Calculated properties

r2SCAN predicts that barium palladium arsenide (BaPd6As4) (P-6m2) has an atomic volume of 18 A^3/atom.
r2SCAN predicts that the Ti-Ni-In compound Ti4Ni2In5 (P2/m) has an atomic volume of 18 A^3/atom.
r2SCAN gives HfCoGa (P-62m) an atomic volume of 15 A^3/atom.
r2SCAN gives the Sc-Ag-Ga compound ScAgGa2 (P4/mmm) an atomic volume of 18 A^3/atom.
r2SCAN predicts that LaV2Ir2 (I4/mmm) has an atomic volume of 19 A^3/atom.
r2SCAN predicts that the Y-Ru-Zn compound Y4RuZn3 (Pmmm) has an atomic volume of 22 A^3/atom.
r²SCAN+rVV10 predicts that C13H17NOS (P-1) has an atomic volume of 9 A^3/atom.
r²SCAN+rVV10 gives thallium cadmium protactinium selenide (Tl3Cd2PaSe6) (C2/m) an atomic volume of 27 A^3/atom.